DFT results

[r2SCAN+rVV10] Li/h-BN free-standing monolayer with a pentagon-heptagon grain boundary, tilt angle 21.8°, homoelemental N-N bonds (one Li atom), adsorption from the upper side, 96 sheet atoms per supercell (remark: the cell has a second, opposite boundary): highest filled level relative to the vacuum (on the atom's side) = -2.74 eV, lowest empty level relative to the vacuum (on the atom's side) = -2.40 eV
[r2SCAN+rVV10] one Al atom on free-standing pristine hexagonal bilayer SiO2, where it lands, in a periodic sheet of 84 atoms: highest filled level relative to the vacuum (on the atom's side) = -3.25 eV, lowest empty level relative to the vacuum (on the atom's side) = -2.51 eV
[r2SCAN+rVV10] isolated Zr atom on defective free-standing ML 1T-PtSe2 (one V_Se, upper Se sublayer), adsorption from the upper side, 47 sheet atoms per supercell: highest filled level relative to the vacuum (on the atom's side) = -5.49 eV, lowest empty level relative to the vacuum (on the atom's side) = -4.07 eV
[r2SCAN+rVV10] Mg (single atom) / free-standing pristine hexagonal SiO2 bilayer, adsorbed state, 84-atom supercell of the sheet: highest filled level relative to the vacuum (on the atom's side) = -4.77 eV, lowest empty level relative to the vacuum (on the atom's side) = -2.38 eV
[HSE06+rVV10 on r2SCAN+rVV10 geometries] one Zn atom on substrate-free monolayer 1H-WS2 with one vacant W site, adsorbed state, 80-atom supercell of the sheet: highest filled level relative to the vacuum (on the atom's side) = -5.85 eV, lowest empty level relative to the vacuum (on the atom's side) = -5.12 eV
[r2SCAN+rVV10] one W atom on a free-standing 1H-MoS2 sheet missing one complete MoS_6 trigonal prism, adsorbed state, 74-atom supercell of the sheet: highest filled level relative to the vacuum (on the atom's side) = -5.78 eV, lowest empty level relative to the vacuum (on the atom's side) = -5.42 eV
[r2SCAN+rVV10] individual Pt atom on a free-standing 1H-MoS2 membrane with a defect cut from its upper face by removing one Mo and three S atoms bonded to it, adsorption from the upper side, 77 sheet atoms per supercell: highest filled level relative to the vacuum (on the atom's side) = -5.74 eV, lowest empty level relative to the vacuum (on the atom's side) = -5.10 eV
[HSE06+rVV10 on r2SCAN+rVV10 geometries] one Ni atom on free-standing monolayer 1T-ZrS2 with two S vacancies, one in each face and as close as they can be, where it lands, in a periodic sheet of 46 atoms (remark: the spin state depends on the k-mesh): highest filled level relative to the vacuum (on the atom's side) = -5.30 eV, lowest empty level relative to the vacuum (on the atom's side) = -4.99 eV
[r2SCAN+rVV10] one W atom on free-standing monolayer 1T-SnS2 with two S vacancies, one in each face and as close as they can be, where it lands, in a periodic sheet of 46 atoms: highest filled level relative to the vacuum (on the atom's side) = -5.93 eV, lowest empty level relative to the vacuum (on the atom's side) = -5.16 eV
[HSE06+rVV10 on r2SCAN+rVV10 geometries] isolated V atom on a suspended pristine 1H-MoTe2 monolayer, adsorbed state, 63-atom supercell of the sheet: highest filled level relative to the vacuum (on the atom's side) = -4.15 eV, lowest empty level relative to the vacuum (on the atom's side) = -3.51 eV
[r2SCAN+rVV10] isolated Na atom on suspended defect-free single-layer h-BN, strained 4% biaxially in tension, adsorbed state, 72-atom supercell of the sheet: highest filled level relative to the vacuum (on the atom's side) = -3.09 eV, lowest empty level relative to the vacuum (on the atom's side) = -1.90 eV
[HSE06+rVV10 on r2SCAN+rVV10 geometries] one Ag atom on free-standing monolayer h-BN with a single B vacancy, at 6% biaxial tension, where it lands, in a periodic sheet of 71 atoms: highest filled level relative to the vacuum (on the atom's side) = -6.52 eV, lowest empty level relative to the vacuum (on the atom's side) = -4.27 eV